At the DFT (PBEsol) level, Cd5Zn2Se7 (#160) (+1% biaxial strain in the (0001) plane) shows an average electron effective mass of 0.06 mₑ.
At the rVV10 level, C6H12N4O8Si (#2) shows a ΔH_f of -0.4 eV atom⁻¹.
According to PET-OMat-S (machine-learned potential), K2MnF5 (#123) (remark: not the ground state) has a G_Hill of 7.67 GPa, a Young's modulus (Voigt–Reuss–Hill average) of 20.60 GPa, an elastic stiffness constant C11 of 37.59 GPa, an elastic stiffness constant C12 of 4.63 GPa, an elastic stiffness constant C13 of 11.03 GPa and an elastic stiffness constant C33 of 84.02 GPa.
According to HSE06+D3(BJ), Ga4TeSe3 (#8) (+2.4% uniaxial strain along [010]) has a calculated smallest valence-to-conduction band gap at the same k-point of 1.352 eV.
At the HSE06 hybrid DFT level, CsBe4As3 (#123) shows a volume of 19 A^3/atom.
According to r²SCAN+D3(BJ), MgSn2O3 (C2/m) (-2% biaxial strain in the (001) plane) has an average electron effective mass of 0.61 mₑ.
According to GFN1-xTB (tight binding), Ga3Al5As8 (#8) (+2.25% uniaxial strain along [001]) has a volume of 23 A^3/atom.
According to r2SCAN meta-GGA, KAg3ZrSe2S2 (#35) has a volume of 28 A^3/atom.
According to r2SCAN meta-GGA, MnPt3 (#123) (+2.4% biaxial strain in the (001) plane, other dimensions held) (remark: doubtful) has a strain-induced change in total energy of 24.69 meV atom⁻¹.
According to r2SCAN meta-GGA, SrCaB4C4 (#125) has an average electron effective mass of 0.73 mₑ.
According to r²SCAN+rVV10, tetradymite Bi2STe2 has a ΔH_f of -0.4 eV atom⁻¹.
At the r2SCAN meta-GGA level, Pt8Sn (#139) (+1.6% biaxial strain in the (110) plane, other dimensions held) shows a calculated band gap of 0.0 eV.
According to PBEsol+DMFT, TaV3Au8 (#71) has a highest long-lived on-site d-electron moment in the paramagnetic (PM) phase of 2.669 μB and an instantaneous d-shell moment (maximum over sites) of 3.070 μB.
At the PET-OMat-S (machine-learned potential) level, VGe (#198) shows a ΔH_f of -0.2 eV atom⁻¹.
At the DD-r²SCANH level, AgSc4AlSe8 (#111) (+2.4% uniaxial strain along [100]) shows a calculated smallest valence-to-conduction band gap at the same k-point of 2.921 eV.
At the SCAN level, Co2C (#58) shows a D(E) averaged from about 0.2 eV below to about 0.2 eV above E_F of 0.888 states/eV per atom.
According to DFT (PBEsol), MgIn2HfO6 (R-3) has a hole effective mass (harmonic mean over directions) of 1.635 mₑ, a ν_VRH of 0.273, a longitudinal sound velocity v_l (polycrystalline) of 5.749 km s⁻¹, a transverse sound velocity v_t of the polycrystalline aggregate of 3.213 km s⁻¹ and an elastic-constant Debye temperature T_D of 460.6 K.
According to AK13, SrO (#221) has an average electron effective mass of 0.61 mₑ. Measurements on SrO (Fm-3m) find an electron mass of 0.77 m_e (polaron, Hall mobility).
At the DFT (PBEsol) level, ZnMg3S4 (#215) shows a bulk modulus B_0 of 27 GPa.
At the PBEsol+SOC level, FeCoGa (#107) shows a magnetic moment per atom of 1.1 μB per atom.
According to AM05, Mo3RuIrPt (Amm2) has a D(E) averaged from about 0.4 eV below to about 0.4 eV above E_F of 0.792 states/eV per atom.
According to r²SCAN+D3(BJ), NbTe2 (#194) has a D(E) averaged from about 0.4 eV below to about 0.4 eV above E_F of 0.632 states/eV per atom.
At the r2SCAN meta-GGA level, Co2SiGe (#4) shows a volume of 11 A^3/atom.
According to r2SCAN meta-GGA, ZrTiSe4 (#12) has a D_calc of 4.983 g/cm^3, an average nearest-neighbor distance ⟨d_NN⟩ of 2.524 Å, an a of 12.21 Å, a lattice parameter b of 5.227 Å, a unit cell dimension c of 10.47 Å and an interaxial angle β in the conventional cell of 114.8 deg.